Simulation summary

- amorphous In2O3, O atom (bonded to 3 In; 3.86 Å from the defect) at interstitial H (charge -1; as a hydroxyl; nearest metals In at 2.5 Å, In at 2.7 Å, In at 2.8 Å, In at 2.9 Å and In at 2.9 Å): LAK on r2SCAN geometries (remark: such values missed their lab check; a learned potential made the glass; it may ionize in a larger cell; metals trap two of the electrons, and in HSE06 such forms are almost never as stable as charge +1; includes a lasting rearrangement of the glass) C_Q(¹⁷O) 3.87 MHz
- pristine hexagonal La2O3(0001), surface O atom (bonded to 4 La; 0.9 Å below the adsorbate-free surface's top heavy atom) beside reacted SiMe3Cl (split into C3H9Si (on O) and Cl (on La)), surface concentration Γ = 0.83 nm⁻²: PBEsol ΔSCF on r2SCAN+rVV10 geometries (remark: its lab check passed, but had no case like this; the substrate's O line converged slowly; other products may be lower; a little less sure, as it converged slowly) O 1s relative binding energy (substrate line set to zero) -0.10 eV
- otherwise Cl-covered Si(001)-2×1, reaction I* + H* → HI(g) (recombinative desorption) at the two atoms of one dimer (Si-I and Si-H), 2.36 nm² cell: r2SCAN+rVV10 (remark: the saddle may be that of another motion; so low a frequency is only rough) imaginary wavenumber of the transition state (lower limit) 124 1/cm
- Ni2Si (dinickel silicide) in No. 62, interstitial Cl (Cl_i) diffusion, along the fastest direction [010], p(Cl2) = 1 bar, assuming a dilute solution and no compound formation: r2SCAN + harmonic transition-state theory (remark: not checked against measurements; the small cell strains the interstitial, raising its energy; the small cell strains the saddle, raising its energy; an unconverged hop may be higher) log₁₀ of the permeability Φ (atoms m⁻¹ s⁻¹) at 100 °C -72.7, log₁₀ of the permeability Φ (atoms m⁻¹ s⁻¹) at 400 °C -32.5, log₁₀ of the permeability Φ (atoms m⁻¹ s⁻¹) at 800 °C -13.8
- cyclo-CH2CH2CH2CH2CH2CH2CH2CH2 adsorption structure on Rh(100): detailed balance with unit sticking on r2SCAN+rVV10//rev-vdW-DF2 (remark: the same calculation in rev-vdW-DF2 missed its lab check on binding energies) log10 of the desorption rate constant in s⁻¹ at 200 °C 4.0, log10 of the desorption rate constant in s⁻¹ at 300 °C 6.1, log10 of the desorption rate constant in s⁻¹ at 400 °C 7.6
- hydroxylated monoclinic HfO2 (-111) facet with 2.3 terminal OH and 2.3 μ-OH groups per nm², Co atom (in C2CoNO3; bonded to N and 2 C, and to O of the surface) of the adsorbed product of the step Co(CO)3(NO) → Co(CO)2(NO)* + CO, surface concentration Γ = 0.76 nm⁻²: r2SCAN ΔSCF on r2SCAN+rVV10 geometries (remark: not checked against measurements; the product may have lower forms; less sure, as electrons probably drifted into a level that the hole pulls down; less sure for a transition metal in a compound) Co 2p3/2 XPS chemical shift with respect to Co bound to N and 3 C in gas-phase Co(CO)3(NO) -1.98 eV, CLS_FS of Co 2p3/2 with respect to Co bonded to N and 3 C in gaseous Co(CO)3(NO) -1.09 eV
- Si_3≡Si• + O near the interface of SiO2 on Si(001), with the SiO2 nitrided, in the silicon, 1.4 Å away from interface 1: r2SCAN (remark: one site in one model; one charge is only metastable; a lower structure may be missing; the passivant also bonds to other atoms; the defect moves or rebonds away from this site; the same calculation in HSE06 missed its lab check) (0/-1) charge transition level above the Si VBM -0.71 eV
- bare Ru(0001), C atom (bonded to N and 3 C; one of 2 alike) of intact adsorbed SiH2(NHtBu)2, coverage 0.63 per nm²: r2SCAN on r2SCAN+rVV10 geometries (remark: at best metastable, as a reacted form is lower) Bader effective charge of carbon in the ground state 0.47 e, net Bader charge of the core-ionized carbon atom, core-hole charge included -0.67 e, gain in QTAIM electron population of the adsorbate due to the core hole (exaggerates the charge transfer) 0.32, range of initial-state C 1s core-level shifts among like atoms (max − min) 0.20 eV
- SiO2 in P41212, α-cristobalite structure, in shear on (011) along [100], other stresses relaxed: r2SCAN shear stress based on instantaneous area at a shear strain γ of 1.4% 0.50 GPa, shear stress based on instantaneous area at a shear strain γ of 3.5% 1.24 GPa, shear stress based on instantaneous area at a shear strain γ of 7% 2.46 GPa, shear stress based on instantaneous area at a shear strain γ of 10.5% 3.64 GPa, shear stress based on instantaneous area at a shear strain γ of 14% 4.80 GPa, shear stress based on instantaneous area at a shear strain γ of 17.5% 5.94 GPa
- amorphous InGaZnO_x (In/Ga/Zn molar ratio 2/3/1), O atom (neighbours Ga at 1.83 Å (which has 4 O), In at 2.12 Å (4 O), In at 2.13 Å (4 O); 2.69 Å from the defect) at an O vacancy (charge 0; the missing O was bonded to 3 In; nearest metals In at 1.4 Å, In at 2.1 Å, In at 2.2 Å, Ga at 3.1 Å and Zn at 3.3 Å): r2SCAN ΔSCF (remark: not checked against measurements; a learned potential made the glass) O 1s XPS binding energy shift vs. the mean over O atoms in the defect-free film -0.09 eV
- P6₃mc phase of ZnO with 1.39% of its zinc atoms replaced by phosphorus (5.9×10²⁰ cm⁻³), neutral dopant in a 3m configuration, repeated periodically, cell clamped at the dopant-free r2SCAN lattice, SO coupling ignored: LAK on r2SCAN geometries (remark: not checked against measurements) carrier group velocity at the Fermi surface divided by that of the pristine host band, corrected for the array's zone folding 0.99, retained spectral weight (unfolded band, Fermi surface) 94 %, fraction of the band's weight on phosphorus at the Fermi surface 0.4 %, band weight on replaced host atom (undoped, at FS) 0.6 %
- reactant-side complex (gas-phase protolysis, AlH(CH3)F + HF → AlHF2 + CH4), singlet spin state: ωB97M-V//ωB97X-D3(BJ) (remark: not checked against measurements) 298 K enthalpy referenced to the isolated reactants -48.9 kJ mol⁻¹
- an extra He atom in amorphous WSi2, in one cell, at the highest saddle of the easiest endless path, with nearby atoms W 2.05, Si 2.21, Si 2.36 Å away, without zero-point energy: r2SCAN (remark: not checked against measurements; for H in metallic glasses such barriers are mostly above the measured ones; a learned potential made the glass) activation energy of permeability per atom relative to He gas 3.92 eV
- amorphous InGaZnO_x (In/Ga/Zn molar ratio 10/1/1), In atom (bonded to 5 O; 3.15 Å from the defect) at an O vacancy holding two H (charge 0; as two H on metals; the missing O was bonded to 2 In and 1 Ga; nearest metals In at 1.8 Å, In at 2.1 Å, Ga at 2.9 Å, In at 3.2 Å and In at 3.5 Å): HSE06 on r2SCAN geometries (remark: such values missed their lab check, which had only other elements; a learned potential made the glass) ¹¹⁵In quadrupolar coupling constant C_Q -263 MHz
- adsorbate-free AlAs(110), reaction Te(C2H5)2(g) → TeC2H5* + C2H5* (dissociative adsorption; TeC2H5 goes to the As atom and C2H5 to the Al atom) at two bonded surface atoms (bare Al and bare As), in-plane supercell area of 1.36 nm²: r2SCAN+rVV10 (remark: charges from the smooth valence density) Bader partial charge q of the As reaction center in the transition state -1.65 e, Bader partial charge q of the Al reaction center in the transition state 2.00 e, Bader partial charge q of the Te reaction center in the transition state 0.06 e, Bader partial charge q of the C reaction center in the transition state -0.48 e
- W_6 on clean GaN(10-10), most stable structure located, not reacted with the substrate: r2SCAN+rVV10 (remark: this method missed its lab check; the intact adatom is only metastable; a larger cell may hold a lower, longer shape; the flat form isn't level) average adatom–adatom binding energy per atom of the cluster, isolated-adatom reference (positive = attractive) 1.64 eV